monoclinic FeNi3Ge4 (space group Pm) / DFT-PBEsol (remark: the magnetic order is undecided) / site magnetic moment (max.): 0.84 μB / magnetization: 0.00 T / absolute value of the spin polarization at EF: 0.00 % / E(lowest non-FM order) − E(FM): -1 meV per magnetic atom
FeS (space group P42/mnm) / r2SCAN+rVV10 / site magnetic moment (max.): 3.06 μB / magnetization: 0.00 T / E(lowest non-FM order) − E(FM): -207 meV per magnetic atom [lab value: FeS (hexagonal): ordered moment 4 μB (for Fe, neutron diffraction)]
trigonal Co2Rh (space group P-3m1) / r2SCAN+rVV10 / site magnetic moment (max.): 2.07 μB / magnetization: 1.47 T / absolute value of the spin polarization at EF: 70 % / E(lowest non-FM order) − E(FM): 48 meV per magnetic atom
cubic TiNbMn2 (space group Fm-3m) / DFT-r2SCAN / site magnetic moment (max.): 0.82 μB / magnetization: 0.13 T / absolute value of the spin polarization at EF: 44 %
orthorhombic Li2Mn2GeO5 (space group Pnma) / DFT-r2SCAN / site magnetic moment (max.): 3.94 μB / magnetization: 0.00 T / E(lowest non-FM order) − E(FM): -119 meV per magnetic atom
rhombohedral LaCuO3 (space group R-3c) / DFT-r2SCAN / site magnetic moment (max.): 0.71 μB / magnetization: 0.00 T / E(lowest non-FM order) − E(FM): -90 meV per magnetic atom
tetragonal WO2 (space group P4_2/mnm) / r2SCAN+U / site magnetic moment (max.): 1.01 μB / magnetization: 0.67 T / absolute value of the spin polarization at EF: 100 % / E(lowest non-FM order) − E(FM): 19.4 meV per magnetic atom
monoclinic FeIn2SiSe6 (space group C2) / r2SCAN+rVV10 / site magnetic moment (max.): 3.31 μB / magnetization: 0.00 T / E(lowest non-FM order) − E(FM): -10 meV per magnetic atom
hexagonal Mn3RhH (space group P6_3/mmc) / DFT-r2SCAN / site magnetic moment (max.): 3.32 μB / magnetization: 0.00 T / absolute value of the spin polarization at EF: 0.00 % / E(lowest non-FM order) − E(FM): -265 meV per magnetic atom
orthorhombic KBaBi2MnFe3O10 (space group Pmm2) / DFT-r2SCAN / site magnetic moment (max.): 3.65 μB / magnetization: 0.00 T / E(lowest non-FM order) − E(FM): -291 meV per magnetic atom
BeMn3O4 (space group I-42m) / r2SCAN+U / site magnetic moment (max.): 4.02 μB / magnetization: 0.00 T / E(lowest non-FM order) − E(FM): -189.1 meV per magnetic atom
rhombohedral Co3AsO6 (space group R3) / r2SCAN+U / site magnetic moment (max.): 2.56 μB / magnetization: 0.00 T / E(lowest non-FM order) − E(FM): -6 meV per magnetic atom
CoTe (space group P63/mmc) / r2SCAN+rVV10 / site magnetic moment (max.): 1.49 μB / magnetization: 0.00 T / absolute value of the spin polarization at EF: 0.00 % / E(lowest non-FM order) − E(FM): -14.6 meV per magnetic atom
Fe3Sc2GaO9 (space group P-3c1) / r2SCAN+U / site magnetic moment (max.): 3.80 μB / magnetization: 0.00 T / E(lowest non-FM order) − E(FM): -207 meV per magnetic atom
monoclinic Al3TcO6 (space group P2/c) / DFT-r2SCAN / site magnetic moment (max.): 0.60 μB / magnetization: 0.00 T / E(lowest non-FM order) − E(FM): -7.5 meV per magnetic atom
tetragonal Ti4Mn5Al (space group P4/m) / DFT-r2SCAN / site magnetic moment (max.): 3.03 μB / magnetization: 0.69 T / absolute value of the spin polarization at EF: 36 % / E(lowest non-FM order) − E(FM): 55 meV per magnetic atom
rhombohedral RuTl3H6 (space group R-3m) / DFT-r2SCAN (remark: the magnetic order is undecided) / site magnetic moment (max.): 0.46 μB / magnetization: 0.08 T / absolute value of the spin polarization at EF: 100 % / E(lowest non-FM order) − E(FM): 1 meV per magnetic atom
CrAl3C3 (space group R3m) / DFT-PBEsol (remark: the magnetic order is undecided) / site magnetic moment (max.): 1.59 μB / magnetization: 0.00 T / absolute value of the spin polarization at EF: 0.00 % / E(lowest non-FM order) − E(FM): -2 meV per magnetic atom
monoclinic VOSe (space group C2/m) / r2SCAN+rVV10 (remark: the magnetic order is undecided) / site magnetic moment (max.): 1.33 μB / magnetization: 0.25 T / absolute value of the spin polarization at EF: 80 % / E(lowest non-FM order) − E(FM): 2 meV per magnetic atom
rhombohedral Mg4VO5 (space group R-3m) / DFT-HSE06 / site magnetic moment (max.): 2.17 μB / magnetization: 0.00 T / E(lowest non-FM order) − E(FM): -295 meV per magnetic atom
monoclinic CaPd5C3 (space group P2_1/c) / DFT-r2SCAN (remark: the magnetic order is undecided) / site magnetic moment (max.): 0.34 μB / magnetization: 0.06 T / absolute value of the spin polarization at EF: 41 % / E(lowest non-FM order) − E(FM): 0.0 meV per magnetic atom
triclinic CaAg4MgO4 (space group P-1) / DFT-r2SCAN (remark: the magnetic order is undecided) / site magnetic moment (max.): 0.40 μB / magnetization: 0.00 T / absolute value of the spin polarization at EF: 0.00 % / E(lowest non-FM order) − E(FM): -1 meV per magnetic atom
monoclinic CrSnSeO4 (space group P2_1) / r2SCAN+U+rVV10 (remark: the magnetic order is undecided) / site magnetic moment (max.): 2.39 μB / magnetization: 0.00 T / absolute value of the spin polarization at EF: 0.00 % / E(lowest non-FM order) − E(FM): -28 meV per magnetic atom
BaBiPdNbO6 (space group R3) / DFT-HSE06 / site magnetic moment (max.): 1.34 μB / magnetization: 0.00 T / E(lowest non-FM order) − E(FM): -25 meV per magnetic atom